Computed values

Task: estimate the GGA-PBEsol result for Ag5PS4Cl2 in No. 38 (uniaxial [001] strain of +1%).
Answer: total energy per atom referenced to zero strain 0.160 meV atom⁻¹ and uniaxial stress σ (positive in tension) 0.262 GPa

Q: What does GFN1-xTB (tight binding) give for Co3NiSi8 in No. 12 (uniaxial [100] strain of +2%)?
A: The total energy per atom referenced to zero strain is 2.230 meV atom⁻¹ and the uniaxial stress σ (positive in tension) is 2.476 GPa.

Task: estimate the MACE-MPA-0 (machine-learned potential) result for IrNi3Ge2Si2 in Pm (+1% biaxial strain in the (001) plane).
Answer: total energy per atom referenced to zero strain 1.831 meV atom⁻¹ and mean in-plane normal stress in the tension-positive convention 2.140 GPa

Task: estimate the GGA-PBEsol result for MgGa2GeN4 in No. 82 (+3% biaxial strain parallel to (110)).
Answer: total energy per atom referenced to zero strain 23.44 meV atom⁻¹ and mean in-plane normal stress in the tension-positive convention 10.48 GPa

Task: estimate the MACE-MPA-0 (machine-learned potential) result for L12 PtAu3 in No. 221 (uniaxial [111] strain of -0.5%).
Answer: total energy per atom referenced to zero strain 0.166 meV atom⁻¹ and uniaxial stress σ (positive in tension) -0.598 GPa

Task: estimate the SCC-DFTB (tight binding) result for diamond (C) (+0.5% biaxial strain parallel to (001)).
Answer: total energy per atom referenced to zero strain 1.126 meV atom⁻¹ and mean in-plane normal stress in the tension-positive convention 6.347 GPa

Q: What does GGA-PBE give for Hg2SSe in No. 115 (+1% equibiaxial strain in (001), other strain components zero)?
A: The total energy per atom referenced to zero strain is 1.642 meV atom⁻¹ and the mean in-plane normal stress in the tension-positive convention is 0.924 GPa.

Q: What does PET-OMat-S (machine-learned potential) give for WMoO6 in Pmma (+2.4% shear strain between [100] and [001])?
A: The total energy per atom referenced to zero strain is 1.445 meV atom⁻¹ and the shear stress component is 1.328 GPa.

Task: estimate the SevenNet-0 (machine-learned potential) result for PtPdSi2 in No. 26 (-3% biaxial strain parallel to (001)).
Answer: total energy per atom referenced to zero strain 13.98 meV atom⁻¹ and mean in-plane normal stress in the tension-positive convention -4.585 GPa

Task: estimate the non-SCC DFTB (tight binding) result for SiO2 in No. 139 (uniaxial [100] strain of -3%).
Answer: total energy per atom referenced to zero strain 0.976 meV atom⁻¹ and uniaxial stress σ (positive in tension) -0.540 GPa

Task: estimate the GGA-PBE result for SrCaTi2O6 in No. 121 (uniaxial [110] strain of +1%).
Answer: total energy per atom referenced to zero strain 0.588 meV atom⁻¹ and uniaxial stress σ (positive in tension) 2.254 GPa

Q: What does PET-OMat-S (machine-learned potential) give for CdHg2Te3 in No. 44 (-1% biaxial strain parallel to (010))?
A: The total energy per atom referenced to zero strain is 1.297 meV atom⁻¹ and the mean in-plane normal stress in the tension-positive convention is -0.585 GPa.

Q: What does GFN1-xTB (tight binding) give for SiGe3 in No. 156 (+2% biaxial strain parallel to (0001))?
A: The total energy per atom referenced to zero strain is 8.760 meV atom⁻¹ and the mean in-plane normal stress in the tension-positive convention is 2.816 GPa.

Task: estimate the GGA-PBEsol result for a sheet of ZnSnBr6 (+4% biaxial strain in its plane).
Answer: total energy per atom referenced to zero strain 12.83 meV atom⁻¹ and mean in-plane 2D stress (positive = tensile) 1.087 N/m

Q: What does GGA-PBE give for CdHgTe2 in No. 160 (uniaxial [0001] strain of +1.5%)?
A: The total energy per atom referenced to zero strain is 1.185 meV atom⁻¹ and the uniaxial stress σ (positive in tension) is 0.688 GPa.

Q: What does MACE-MPA-0+D3(BJ) (machine-learned potential) give for Na2Si2O5 in No. 123 (-0.5% biaxial strain parallel to (100))?
A: The total energy per atom referenced to zero strain is 0.177 meV atom⁻¹ and the mean in-plane normal stress in the tension-positive convention is -0.648 GPa.